Calculated properties

Compound  Space group  Functional  Result
TmFe5P3  Pnma  r2SCAN  thulium 5d occupation number per atom 2.5; iron 3d occupation number per atom 6.8; occupied Fe 3d band centre relative to EF -3.03 eV; phosphorus 3p occupation number per atom 3.9; occupied P 3p band centre relative to EF -5.22 eV
Rb2Zn(H2P2O7)2·2H2O  P-1  r2SCAN  average volume of rubidium atoms by Bader partitioning 27.0 Å^3; average volume of zinc atoms by Bader partitioning 8.7 Å^3; average volume of hydrogen atoms by Bader partitioning 1.5 Å^3; average volume of phosphorus atoms by Bader partitioning 2.9 Å^3; average volume of oxygen atoms by Bader partitioning 17.2 Å^3
K2TbIO6  Fm-3m  r2SCAN  potassium 3p occupation number per atom 6.0; band center ε_3p − E_VBM of occupied K states -11.37 eV; terbium 5d occupation number per atom 1.3; band center ε_5d − E_VBM of occupied Tb states -3.14 eV; iodine 5p occupation number per atom 1.4; band center ε_5p − E_VBM of occupied I states -6.03 eV
C11H10AgF3N6O3S  P-1  r2SCAN+rVV10  electric field gradient Vzz at Ag -12.6 ×10²¹ V/m²; EFG asymmetry (Ag) 0.49; electric field gradient Vzz at S 2.67 ×10²¹ V/m²; EFG asymmetry (S) 0.23; S quadrupolar coupling magnitude 4.48 MHz; S NQR frequency ν_NQR (highest line) 2.26 MHz
KCaPu2Br8  P2/m  r2SCAN+U  total magnetic moment per atom 0.92 μB per atom
CuZnSn2As4  I-4  r2SCAN+rVV10  copper 3d occupation number per atom 9.7; occupied Cu 3d band centre relative to EF -2.71 eV; zinc 3d occupation number per atom 10; occupied Zn 3d band centre relative to EF -6.91 eV; tin 5s occupation number per atom 1.3; occupied Sn 5s band centre relative to EF -7.78 eV
TaW6Mo5  Immm  r2SCAN  ε″ (interband, 3 eV) 24; ε″ (interband, 5 eV) 23
YHf2Zn6  P6/mmm  r2SCAN  ε″ (interband, 0.5 eV) 61; ε″ (interband, 0.75 eV) 27; ε″ (interband, 1 eV) 17; ε″ (interband, 1.25 eV) 23; ε″ (interband, 1.5 eV) 26; ε″ (interband, 2 eV) 14
ZrSnSe4  Imm2  r2SCAN+rVV10  pressure derivative of the band gap -241 meV/GPa; theoretical hydrostatic deformation potential of the gap (dE_g/dlnV) 6.08 eV; theoretical hydrostatic deformation potential of the lowest direct gap (dE/d ln V) 4.23 eV; incompressibility K 25.2 GPa
Na9GdSi4S12  C2  r2SCAN  formation energy -1.34 eV per atom
Sr2Pd5Pt5  Pmmm  r2SCAN  cell volume per atom 18.5 A^3/atom
AcCuSb2  P4/nmm  r2SCAN+rVV10  ε″ (interband, 0.5 eV) 20; ε″ (interband, 0.75 eV) 17; ε″ (interband, 1 eV) 8.8; ε″ (interband, 1.25 eV) 7.1; ε″ (interband, 1.5 eV) 7.3; ε″ (interband, 2 eV) 11
TaMn2FeC  P4/mmm  r2SCAN  C11 470 GPa; C12 160 GPa; C13 89.5 GPa; C33 388 GPa; C44 125 GPa; C66 140 GPa
RaCe2MnS5  I4/mcm  r2SCAN  mean atoms-in-molecules (AIM) charge on Ra 1.55 e; mean atoms-in-molecules (AIM) charge on Ce 1.87 e; mean atoms-in-molecules (AIM) charge on Mn 1.17 e; mean atoms-in-molecules (AIM) charge on S -1.29 e
ZrPd5Ge  P4/mmm  r2SCAN  electric field gradient Vzz at Zr 0.01 ×10²¹ V/m²; electric field gradient Vzz at Ge 1.63 ×10²¹ V/m²; EFG asymmetry (Ge) 0.00; Ge quadrupolar coupling magnitude 7.72 MHz; Ge NQR frequency ν_NQR (highest line) 1.29 MHz
SrAg2Zn4  I4/mmm  r2SCAN  electric field gradient Vzz at Sr -1.20 ×10²¹ V/m²; EFG asymmetry (Sr) 0.00; Sr quadrupolar coupling magnitude 8.85 MHz; Sr NQR frequency ν_NQR (highest line) 1.47 MHz; electric field gradient Vzz at Ag -3.03 ×10²¹ V/m²; EFG asymmetry (Ag) 0.00
In5Te  Cm  r2SCAN  indium 5s occupation number per atom 1.3; occupied In 5s band centre relative to EF -4.92 eV; indium 5p occupation number per atom 1.7; occupied In 5p band centre relative to EF -3.31 eV; tellurium 5s occupation number per atom 1.7; occupied Te 5s band centre relative to EF -11.61 eV
YFeRuP2  I-4m2  r2SCAN  ε″ (interband, 3 eV) 11; ε″ (interband, 5 eV) 11
C12H30Cl2N2NiO6  P-1  r2SCAN+rVV10  formation energy -0.43 eV per atom
BaRhPt2In4  R-3m  r2SCAN  CIELAB lightness 76; CIELAB red-green coordinate a* 3; yellowness (b*) 13; chroma C* 13
KDyGe2O6  C2/c  r2SCAN shifted to the HSE06 gap  principal index of refraction at λ = 589 nm with vibration direction 14° from c 1.72; index of refraction for b-polarized light (589 nm) 1.75; refractive index at 589 nm for light polarized at 28° to a 1.76
YPu4O10  I4/m  r2SCAN+U  Pu local moment 3.53 μB
Ba2Cu3P4  Ibam  r2SCAN  density of states at the Fermi energy 0.28 per eV per atom
Mg3Ga2  P4/mbm  r2SCAN  Ga-4s N(EF) per eV per Ga atom 0.064; Ga-4p N(EF) per eV per Ga atom 0.51
Rb8O3F2  C2/m  HSE06  theoretical Eg^dir 1.93 eV; theoretical Eg^SOC 1.91 eV
Hf8Zn2C3N3  P-3m1  r2SCAN  real part of the dielectric function at 633 nm -2.9; ε″(633 nm) 17
PdPtB  P2/m  r2SCAN  C44 49.1 GPa; C55 111 GPa; C66 51.2 GPa; C15 27.4 GPa; C25 15.2 GPa; C35 25.5 GPa
Sr3CrV2O9  P-3m1  r2SCAN+U  Sr-4d N(EF) per eV per Sr atom 0.018; Cr-3d N(EF) per eV per Cr atom 0.080; V-3d N(EF) per eV per V atom 1.03; O-2p N(EF) per eV per O atom 0.064
CsY(BH4)4  I4_1/a  r2SCAN  dNN(B–H) 1.20 Å; dNN(Y–H) 2.30 Å; dNN(Cs–H) 3.14 Å
CsKNbCl6  P-31c  r2SCAN+rVV10  volume magnetization μ0M 0.037 T
SnO  Cmce  r2SCAN+rVV10  electric field gradient Vzz at Sn -29.2 ×10²¹ V/m²; EFG asymmetry (Sn) 0.15; electric field gradient Vzz at O 2.23 ×10²¹ V/m²; EFG asymmetry (O) 0.02; O quadrupolar coupling magnitude 1.38 MHz; O NQR frequency ν_NQR (highest line) 0.414 MHz
RbBeAsO4  Pna21  r2SCAN  conduction-band density-of-states effective mass 0.51 mₑ; electron effective density of states (Nc) at 300 K 9.1e+18 per cm³; energy of the next conduction band above the lowest one 1.23 eV; hole effective mass 3.7 mₑ; hole DOS effective mass 4.2 mₑ; 300 K effective density of valence-band states NV 2.2e+20 per cm³